DFT results

Al(C2H5)2I adsorbed on Al/Cu-terminated η2-CuAl(001) (axes b < c < a) by r2SCAN+rVV10//rev-vdW-DF2 (remark: the same calculation in rev-vdW-DF2 missed its lab check on binding energies) => ΔG of adsorption at 200 °C and a pressure of 10 Pa, harmonic adsorbate model -0.66 eV, ΔG of adsorption at 300 °C and a pressure of 10 Pa, harmonic adsorbate model -0.38 eV, ΔG of adsorption at 400 °C and a pressure of 10 Pa, harmonic adsorbate model -0.10 eV
Al(N(CH3)2)2(Me-amd) adsorbed on Al-terminated NiAl(100), Me-amd: N,N'-dimethylacetamidinate by r2SCAN+rVV10//rev-vdW-DF2 (remark: the same calculation in rev-vdW-DF2 missed its lab check on binding energies) => ΔG of adsorption at 200 °C and a pressure of 10 Pa, harmonic adsorbate model -2.49 eV, ΔG of adsorption at 300 °C and a pressure of 10 Pa, harmonic adsorbate model -2.10 eV, ΔG of adsorption at 400 °C and a pressure of 10 Pa, harmonic adsorbate model -1.72 eV
C2H4 on θ-CuAl2(101), Al/Cu termination by r2SCAN+rVV10//rev-vdW-DF2 (remark: the same calculation in rev-vdW-DF2 missed its lab check on binding energies) => ΔG of adsorption at 200 °C and a pressure of 10 Pa, harmonic adsorbate model 0.57 eV, ΔG of adsorption at 300 °C and a pressure of 10 Pa, harmonic adsorbate model 0.82 eV, ΔG of adsorption at 400 °C and a pressure of 10 Pa, harmonic adsorbate model 1.06 eV
SiH3OC(CF3)(CHC(CF3)(O)) adsorbate on Rh(100) by r2SCAN+rVV10//rev-vdW-DF2 (remark: the same calculation in rev-vdW-DF2 missed its lab check on binding energies; some starts fell apart, so it may be short-lived) => ΔG of adsorption at 200 °C and a pressure of 10 Pa, harmonic adsorbate model -1.86 eV, ΔG of adsorption at 300 °C and a pressure of 10 Pa, harmonic adsorbate model -1.54 eV, ΔG of adsorption at 400 °C and a pressure of 10 Pa, harmonic adsorbate model -1.22 eV
SiCl2F2 adsorbed on Si/Ti-terminated Ti5Si3(0001) by rev-vdW-DF2 (remark: this method missed its lab check on binding energies; the program warned about an electronic state) => ΔG of adsorption at 200 °C and a pressure of 10 Pa, harmonic adsorbate model -0.89 eV, ΔG of adsorption at 300 °C and a pressure of 10 Pa, harmonic adsorbate model -0.63 eV, ΔG of adsorption at 400 °C and a pressure of 10 Pa, harmonic adsorbate model -0.38 eV
SiH2Br2 adsorbed on Si-terminated Mo5Si3(110) by RPBE//rev-vdW-DF2 (remark: the same calculation in rev-vdW-DF2 missed its lab check on binding energies) => ΔG of adsorption at 200 °C and a pressure of 10 Pa, harmonic adsorbate model 0.77 eV, ΔG of adsorption at 300 °C and a pressure of 10 Pa, harmonic adsorbate model 1.03 eV, ΔG of adsorption at 400 °C and a pressure of 10 Pa, harmonic adsorbate model 1.29 eV
AlH2(Me-amd) adsorbed on Ni(111), Me-amd: N,N'-dimethylacetamidinate by optB88-vdW//rev-vdW-DF2 (remark: the same calculation in rev-vdW-DF2 missed its lab check on binding energies; some starts fell apart, so it may be short-lived) => ΔG of adsorption at 300 °C and a pressure of 10 Pa, harmonic adsorbate model -0.26 eV, ΔG of adsorption at 400 °C and a pressure of 10 Pa, harmonic adsorbate model 0.05 eV
CH3CHCHC(CH3)O on Al-terminated Ni2Al3(10-11) by rev-vdW-DF2 (remark: this method missed its lab check on binding energies) => ΔG of adsorption at 200 °C and a pressure of 10 Pa, harmonic adsorbate model -1.72 eV, ΔG of adsorption at 300 °C and a pressure of 10 Pa, harmonic adsorbate model -1.41 eV, ΔG of adsorption at 400 °C and a pressure of 10 Pa, harmonic adsorbate model -1.12 eV
SiHF3 adsorbed on Si-terminated HfSi(210) (axes b < c < a) by rev-vdW-DF2 (remark: this method missed its lab check on binding energies; some starts fell apart, so it may be short-lived) => ΔG of adsorption at 200 °C and a pressure of 10 Pa, harmonic adsorbate model 0.20 eV, ΔG of adsorption at 300 °C and a pressure of 10 Pa, harmonic adsorbate model 0.46 eV, ΔG of adsorption at 400 °C and a pressure of 10 Pa, harmonic adsorbate model 0.71 eV
BF3 adsorbed on the Pt(111) surface by optB88-vdW//rev-vdW-DF2 (remark: the same calculation in rev-vdW-DF2 missed its lab check on binding energies) => ΔG of adsorption at 200 °C and a pressure of 10 Pa, harmonic adsorbate model 0.76 eV, ΔG of adsorption at 300 °C and a pressure of 10 Pa, harmonic adsorbate model 0.96 eV, ΔG of adsorption at 400 °C and a pressure of 10 Pa, harmonic adsorbate model 1.15 eV
MeCpH adsorbed on Hf/N-terminated HfN(100), MeCpH: 1-methylcyclopentadiene by optB88-vdW//rev-vdW-DF2 (remark: the same calculation in rev-vdW-DF2 missed its lab check on binding energies) => ΔG of adsorption at 200 °C and a pressure of 10 Pa, harmonic adsorbate model -0.52 eV, ΔG of adsorption at 300 °C and a pressure of 10 Pa, harmonic adsorbate model -0.23 eV, ΔG of adsorption at 400 °C and a pressure of 10 Pa, harmonic adsorbate model 0.05 eV